With HISS, we obtain for a neutral Sn<sub>Mn</sub> center (site 1 of 2) in MgMn<sub>2</sub>SnO<sub>6</sub> (space group R3) (40-atom cell) a calculated electronic gap between occupied and empty levels of 1.677 eV, a net μ<sub>spin</sub> per cell of 29 μB and a maximum spin magnetic moment on a single atom of 4.308 μB. With HSE06 hybrid DFT, we obtain for Fr2MnCl4 (space group I4/mmm) a calculated widest DOS gap near the Fermi level E<sub>F</sub> of 5.098 eV, a calculated electronic gap between occupied and empty levels of 5.098 eV and a maximum spin magnetic moment on a single atom of 4.551 μB. With RS-DDH, we obtain for a neutral H<sub>i</sub> center in MgZn<sub>2</sub>WO<sub>6</sub> (space group R3) (40-atom cell) a calculated widest DOS gap near the Fermi level E<sub>F</sub> of 3.038 eV, a calculated electronic gap between occupied and empty levels of 1.414 eV, a net μ<sub>spin</sub> per cell of 1 μB and a maximum spin magnetic moment on a single atom of 0.500 μB. With MACE-MPA-0 (machine-learned potential), we obtain for Rb<sub>3</sub>LiAg<sub>2</sub>BiSb (space group Pm) (remark: doubtful: it relaxed to a cell whose proportions differ from the given one's by over 8%) a mixing enthalpy with respect to Pm Rb<sub>3</sub>LiAg<sub>2</sub>Bi<sub>2</sub> and Pm Rb<sub>3</sub>LiAg<sub>2</sub>Sb<sub>2</sub> of 0.410 meV atom⁻¹.